With the Boltzmann equation for a metal (r2SCAN, scaled by Ziman's formula, with PBEsol's spin-orbit correction), we obtain for Ta8W (I4/mmm) a phonon contribution to the resistivity at 77 K from Ziman's formula with the r2SCAN functional and any spin-orbit coupling (SOC) correction of 3.59 μΩ-cm. When CdTe (F-43m) is measured, the thermal conductivity is 5.85 W/(m K) (sphalerite, 300 K). Calculations on zinc-blende CdTe (F-43m) with Boltzmann equation in r2SCAN+rVV10 yield a fractional contribution of intermode tunnelling to κ_ph at room temperature from the phonon Boltzmann equation in r2SCAN of 2.00 %, a lattice thermal conductivity anisotropy ratio κ_max/κ_min at room temperature (BTE, r2SCAN) of 1.00, a minimum over directions of the lattice thermal conductivity κ_l at room temperature from r2SCAN Boltzmann transport of 5.41 W/(m K), a mean phonon Γ/ω at room temperature (r2SCAN BTE) of 2.70 % and an average lattice thermal conductivity at room temperature (r2SCAN+rVV10) of 5.41 W/(m K). Calculations on NiAlTeO6 (P4_2nm) with r2SCAN+U yield a density of 5.75 g/cm3. With DFT (r2SCAN), we obtain for Li2MnSiS4 (I-4) (remark: without LO-TO splitting) a highest-frequency Γ mode without LO–TO splitting of 503 cm^-1.